Calculated properties

formula & symmetry & case & method & remark & result \\
\hline
FeZr$_6$As$_2$ & P-62m & Pb$_{As}$, 1/6 substitution & PBEsol+DMFT & - & long-time d-shell moment in the paramagnet (maximum over sites) 0.340 μB; maximum instantaneous local moment of a d shell 1.793 μB \\
NiPtSi (001) surface & P4/nmm & 12.0 Å thick film & PBEsol+DMFT & - & long-time d-shell moment in the paramagnet (maximum over sites) 0.026 μB; maximum instantaneous local moment of a d shell 0.964 μB; quasiparticle mass enhancement 1/Z 1.140 \\
CoRu$_2$Mn$_3$As$_3$ (010) surface & Amm2 & 5.5 Å thick film & PBEsol+DMFT & - & long-time d-shell moment in the paramagnet (maximum over sites) 3.739 μB; maximum instantaneous local moment of a d shell 3.850 μB \\
orthorhombic CuGeO$_3$ & - & N$_{O}$ (3-fold site), 1/18 substitution & PBEsol+DMFT & not the ground state & long-time d-shell moment in the paramagnet (maximum over sites) 0.862 μB; maximum instantaneous local moment of a d shell 0.943 μB \\
AgTi$_2$ (101) surface & I4/mmm & 5.6 Å thick film & PBEsol+DMFT & - & long-time d-shell moment in the paramagnet (maximum over sites) 0.793 μB; maximum instantaneous local moment of a d shell 1.851 μB; quasiparticle mass enhancement 1/Z 1.540 \\
Al$_8$NbPt$_6$ & Cm & short dopant–dopant distance & PBEsol+DMFT & - & long-time d-shell moment in the paramagnet (maximum over sites) 0.351 μB; maximum instantaneous local moment of a d shell 1.731 μB \\
Mn$_5$Ti$_6$ZrSc$_4$P$_8$ & Cmm2 & - & PBEsol+DMFT & - & long-time d-shell moment in the paramagnet (maximum over sites) 3.403 μB; maximum instantaneous local moment of a d shell 3.588 μB \\
Co$_3$Si & Pm-3m & - & PBEsol+DMFT & - & long-time d-shell moment in the paramagnet (maximum over sites) 0.479 μB; maximum instantaneous local moment of a d shell 1.496 μB \\
RhFe$_2$Zr$_3$ & P4/mmm & Vac$_{Rh}^{0}$, 24-site supercell & PBEsol+DMFT & - & long-time d-shell moment in the paramagnet (maximum over sites) 0.637 μB; maximum instantaneous local moment of a d shell 1.817 μB \\
L21 GaRu$_2$Mn (110) surface & - & 6.3 Å thick film & PBEsol+DMFT & not the ground state & long-time d-shell moment in the paramagnet (maximum over sites) 3.528 μB; maximum instantaneous local moment of a d shell 3.709 μB \\
full-Heusler AlCo$_2$Mn & - & Sn$_{Mn}$, 1/8 substitution & PBEsol+DMFT & - & long-time d-shell moment in the paramagnet (maximum over sites) 3.274 μB; maximum instantaneous local moment of a d shell 3.488 μB \\
MnKF$_3$ & P2$_1$/m & - & PBEsol+DMFT & not the ground state & long-time d-shell moment in the paramagnet (maximum over sites) 4.912 μB; maximum instantaneous local moment of a d shell 4.920 μB \\
Al$_4$RhIr$_2$Ti (11-20) surface & R-3m & 4.3 Å thick film & PBEsol+DMFT & not the ground state & long-time d-shell moment in the paramagnet (maximum over sites) 0.190 μB; maximum instantaneous local moment of a d shell 1.558 μB; quasiparticle mass enhancement 1/Z 1.085 \\
GaCu$_2$AgS$_4$ & I-42m & Sn$_{Ga}$, 1/4 substitution & PBEsol+DMFT & - & long-time d-shell moment in the paramagnet (maximum over sites) 0.027 μB; maximum instantaneous local moment of a d shell 0.437 μB \\
Pd$_9$CrTa$_2$ & P4/mmm & Cr$_{Ta}^{0}$, 24-site supercell & PBEsol+DMFT & - & long-time d-shell moment in the paramagnet (maximum over sites) 4.322 μB; maximum instantaneous local moment of a d shell 4.413 μB \\
Fe$_2$Ba$_2$OSe$_2$F$_2$ & I4/mmm & - & PBEsol+DMFT & - & long-time d-shell moment in the paramagnet (maximum over sites) 3.820 μB; maximum instantaneous local moment of a d shell 3.845 μB \\
Mn2CoGa & F-43m & V substituting for Co, 1 in 8 & PBEsol+DMFT & - & long-time d-shell moment in the paramagnet (maximum over sites) 3.272 μB; maximum instantaneous local moment of a d shell 3.498 μB \\
Zn$_7$Ti$_5$Sc & R3m & - & PBEsol+DMFT & - & long-time d-shell moment in the paramagnet (maximum over sites) 0.789 μB; maximum instantaneous local moment of a d shell 1.869 μB; quasiparticle mass enhancement 1/Z 1.456 \\
Cu5Al & - & (10-10) film, about 8 Å thick ({11-20} on the underlying hexagonal axes), with Co for the outermost Cu & PBEsol+DMFT & - & long-time d-shell moment in the paramagnet (maximum over sites) 1.332 μB; maximum instantaneous local moment of a d shell 1.711 μB; quasiparticle mass enhancement 1/Z 4.345 \\
AlMn$_2$Si & P4/mmm & - & PBEsol+DMFT & - & long-time d-shell moment in the paramagnet (maximum over sites) 1.064 μB; maximum instantaneous local moment of a d shell 2.125 μB \\
AlPtCoIr & P4mm & - & PBEsol+DMFT & - & long-time d-shell moment in the paramagnet (maximum over sites) 1.539 μB; maximum instantaneous local moment of a d shell 1.891 μB \\
Mo$_6$TaTi$_2$ & C2/m & - & PBEsol+DMFT & - & long-time d-shell moment in the paramagnet (maximum over sites) 0.159 μB; maximum instantaneous local moment of a d shell 1.756 μB \\
Sn$_2$Rh$_2$Sr (100) surface & I4/mmm & 4.4 Å thick film & PBEsol+DMFT & - & long-time d-shell moment in the paramagnet (maximum over sites) 0.084 μB; maximum instantaneous local moment of a d shell 1.121 μB; quasiparticle mass enhancement 1/Z 1.105 \\
Al$_8$Rh$_2$Fe & Immm & - & PBEsol+DMFT & not the ground state & long-time d-shell moment in the paramagnet (maximum over sites) 0.845 μB; maximum instantaneous local moment of a d shell 1.798 μB; quasiparticle mass enhancement 1/Z 2.028 \\